DFT results

GGA-PBEsol predicts that As substituting for Ge in MnGaGe (P4/nmm) (1 in 8) has a density of states within about 0.4 eV of the Fermi level of 0.607 states/eV per atom, a spin polarisation near the Fermi level of -45.94 %, a net spin moment of the cell of 12.01 μB and a largest spin moment on one atom of 1.701 μB.

optB88-vdW gives GaBAsSb (Pmm2) a density of states within about 0.4 eV of the Fermi level of 0.076 states/eV per atom.

GGA-PBEsol gives Cd substituting for Al in CaGa3Al (I4mm) (1 in 9) a density of states within about 0.4 eV of the Fermi level of 0.262 states/eV per atom.

r²SCAN gives an In_Ga center (site 2 of 2) in ordered Ga₀.₇₅Al₀.₂₅Sb (I222) (on 1 of 9 sublattice sites) a density of states within about 0.4 eV of the Fermi level of 0.360 states/eV per atom.

HSE03 predicts that a Ni_Sn center in cobalt distannide (CoSn₂) (I4/mcm) (6.25% Ni-doped) has a density of states within about 0.4 eV of the Fermi level of 0.427 states/eV per atom.

vdW-DF gives a Hᵢ⁰ center in Ti₃NTe (Cmcm) (30-atom supercell) a density of states within about 0.4 eV of the Fermi level of 0.697 states/eV per atom.

HSE predicts that FeCo₃Ga₄ intermetallic (P4/mmm) has a density of states within about 0.4 eV of the Fermi level of 0.294 states/eV per atom, a spin polarisation near the Fermi level of -24.76 % and a largest spin moment on one atom of 3.118 μB.

r²SCAN predicts that a Nb_Sc center (next to 10 In and 2 Sc) in Sc₃In₇ intermetallic (P1̄) (on 1 of 9 sublattice sites) has a density of states within about 0.4 eV of the Fermi level of 0.454 states/eV per atom.

HSE gives a Sb_Al center in γ′-trinickel aluminide (on 1 of 8 sublattice sites) a density of states within about 0.4 eV of the Fermi level of 0.223 states/eV per atom, a spin polarisation near the Fermi level of 15.08 % and a largest spin moment on one atom of 0.583 μB.

MS-B86bl predicts that the palladium platinum boride PdPt₅B₄ (C2) has a density of states within about 0.4 eV of the Fermi level of 0.145 states/eV per atom and an energy of mixing from Pt3B2 and Pd3B2 in the R-3c structure of -8.326 meV/atom.

GGA-PBEsol predicts that a Cd_Au center in gold (Au) (I4/mmm) (on 1 of 36 sublattice sites) has a density of states within about 0.4 eV of the Fermi level of 0.279 states/eV per atom.

vdW-DF-cx gives Sc substituting for Nb in NbIr3 (Pm-3m) (1 in 8) a density of states within about 0.4 eV of the Fermi level of 0.517 states/eV per atom.

WC predicts that an Oᵢ⁰ center in strontium rhodium oxide SrRh₂O₆ (P3̄1m) (27-atom supercell) has a density of states within about 0.4 eV of the Fermi level of 0.650 states/eV per atom, a spin polarisation near the Fermi level of -1.03 %, a net spin moment of the cell of 8.038 μB and a largest spin moment on one atom of 0.895 μB.

AM05 gives the hafnium zirconium titanium oxide Hf₂ZrTiO₂ (C2/m) a density of states within about 0.4 eV of the Fermi level of 0.343 states/eV per atom.

GGA-PBEsol gives Chevrel-phase SrMo₆Se₈ (remark: doubtful: the average over energy may be far from the value at the Fermi level itself, and can even change the other way) a density of states within about 0.4 eV of the Fermi level of 0.430 states/eV per atom.

BLYP gives a Te_Se center (next to 1 Ca and 3 Mo) in Chevrel phase CaMo₆Se₈ (on 1 of 16 sublattice sites) a density of states within about 0.4 eV of the Fermi level of 0.400 states/eV per atom.

HSE predicts that a Mn_Ti center in MAX-phase Ti₂GaN (on 1 of 16 sublattice sites) has a density of states within about 0.4 eV of the Fermi level of 0.278 states/eV per atom, a spin polarisation near the Fermi level of -8.11 %, a net spin moment of the cell of 4.218 μB and a largest spin moment on one atom of 3.916 μB.

vdW-DF3-opt2 gives a Ti_Ta center in Ta₂Ir₂Au intermetallic (P4/mbm) (25% Ti-doped) a density of states within about 0.4 eV of the Fermi level of 0.620 states/eV per atom.

TM predicts that LaGa6 (P4/nbm) (remark: doubtful) has a density of states within about 0.4 eV of the Fermi level of 0.157 states/eV per atom.

r²SCAN gives SrNi2Ge (P63/mmc) a density of states within about 0.4 eV of the Fermi level of 0.575 states/eV per atom.

HSE predicts that an Y_Ca center (10-fold site) in Ca₅Pt₂ intermetallic (P1̄) (on 1 of 20 sublattice sites) has a density of states within about 0.4 eV of the Fermi level of 0.471 states/eV per atom.

r2SCAN+rVV10 gives BaCoGa₂ intermetallic (P2₁/m) a density of states within about 0.4 eV of the Fermi level of 0.744 states/eV per atom.

GGA-PBEsol gives a v_Ag⁰ center (site 2 of 4) in Ag₈Al₃ intermetallic (C2/m) (33-atom supercell) a density of states within about 0.4 eV of the Fermi level of 0.277 states/eV per atom.

HISS predicts that a Ti_Cu⁰ center in Ti₆CuZn intermetallic (P4/mmm) (32-atom supercell) has a density of states within about 0.4 eV of the Fermi level of 0.803 states/eV per atom.